Calculated properties

We ran RPBE + a wind-force scattering model on the jump of one solute Zr atom into a neighboring Ru vacancy in Ru (P63/mmc) (2.64 Å jump with fractional vector 0.33, 0.67, 0.5) (remark: the same calculation in r2SCAN missed its lab check; its sign is often wrong in transition metals) and found that its electron-wind coefficient K = Z*_wind ρ for current along the jump (negative for a push along the electron flow) is 79 uOhm cm. We ran r²SCAN + a wind-force scattering model on the migration of a substitutional Ge impurity atom into a neighboring V_Nb in Nb (Im-3m) (jump vector (0.5, 0.5, 0.5) in fractional coordinates, jump length 2.86 Å) (remark: this method missed its lab check; its sign is often wrong in transition metals) and found that its electron-wind coefficient K = Z*_wind ρ for current along the jump (negative for a push along the electron flow) is 71 uOhm cm. We ran RPBE + a wind-force scattering model on the migration of a substitutional Ti impurity atom into a neighboring V_Ir in Ir (Fm-3m) (jump vector (0, 0.5, 0.5) in fractional coordinates, jump length 2.72 Å) (remark: the same calculation in r2SCAN missed its lab check; its sign is often wrong in transition metals) and found that its electron-wind coefficient K = Z*_wind ρ for current along the jump (negative for a push along the electron flow) is 96 uOhm cm. When the migration of a substitutional Mg impurity atom into a neighboring V_Al in Al (Fm-3m) (jump vector (0, 0.5, 0.5) in fractional coordinates, jump length 2.83 Å) is calculated with LAK + a wind-force scattering model (remark: the same calculation in r2SCAN missed its lab check; the calculated sign isn't robust), the electron-wind coefficient K = Z*_wind ρ for current along the jump (negative for a push along the electron flow) is 3 uOhm cm. We ran RPBE + a wind-force scattering model on the migration of a substitutional Re impurity atom into a neighboring V_Ag in Ag (Fm-3m) (jump vector (0, 0.5, 0.5) in fractional coordinates, jump length 2.9 Å) (remark: the same calculation in r2SCAN missed its lab check; the functionals differ widely; not relaxed in its magnetic state) and found that its electron-wind coefficient K = Z*_wind ρ for current along the jump (negative for a push along the electron flow) is -589 uOhm cm.